Ag8Au(BC4N4)7(CN)4 (space group Cm) by DFT (r2SCAN) => ΔEf 0.3 eV per atom
C15 Ni2Zr by DFT (r2SCAN) => ΔEf -0.4 eV per atom
NaKO (space group P4/nmm, tetragonal) by DFT (r2SCAN) => modulus of elasticity in shear 19 GPa, modulus of elasticity in tension 50 GPa
defect chalcopyrite Ga2CdTe4 (space group I-4, tetragonal) by the study of doping limits (r2SCAN+rVV10, against HSE06's band edges) => n-type doping limit below the conduction band minimum 0.63 eV, p-type Fermi-level pinning energy above the valence-band maximum 0.32 eV
Zr2Co2In (space group P4/mbm) by r2SCAN+rVV10 => surface energy γ of the lowest-energy face in its most stable termination 1.63 J/m2, work function Φ for the most stable facet and termination 4.39 eV
AlPt7Sr2As3 (space group I-4m2, tetragonal) by DFT-PBEsol => ΔEf -0.8 eV per atom
Cs2(NO2)(NO3) (space group Ima2) by r2SCAN+rVV10 => crystal density 3.75 g/cc, E_compound − E_competing phases 15 meV per atom, cohesion energy 3.89 eV per atom
Rh2CoSe4 (space group C2/m, monoclinic) by DFT (r2SCAN) => bulk elastic modulus 84 GPa
GaAl2P3 (space group Cc) by r2SCAN, quasi-harmonic to first order => r²SCAN orientation-averaged coefficient of linear thermal expansion at 300 K 4.0 ppm/°C, r²SCAN mean coefficient of linear thermal expansion (CLTE) between 300 and 1000 K 4.9 ppm/°C, Grüneisen γ (300 K, r²SCAN) 0.62, αV BT (300 K, r²SCAN) 1.05 MPa/K
MnCeNa2O4 (space group I-4m2, tetragonal), neutral vacant manganese site by r2SCAN+U => M_tot(with vacancy) − M_tot(pristine) 3 μ_B
Sn15RhMg16O48 (space group R3, rhombohedral) by r2SCANh => ΔEf -2.3 eV per atom
RhZr2Ge2 (space group C2/m, monoclinic), (20-1) face by the study of adsorption in HSE06+D4 (starting from r2SCAN's structures) => O adsorption energy (HSE06+D4) -1.45 eV
Cd2Si2As3P (space group C2, monoclinic) by DD-r2SCANH with spin-orbit coupling => calculated VBM–CBM gap 1.8 eV
In2BiSe4I (space group Pnma, orthorhombic), silver interstitial by a hydrogen-like model (on r2SCAN+rVV10's band mass) (remark: a hydrogen-like estimate) => DD-RSH-CAM donor ionization energy 0.01 eV
Hf2(CN2)N2 (space group P-3m1) by r2SCAN+rVV10 => volume 12 Å^3/atom
NdFeO3 (space group Pnma) by hybrid DFT (HSE06) (remark: 4f levels left out) => calculated Eg^dir 3.62 eV; vs measured: optical gap 2.06 eV (orthorhombic)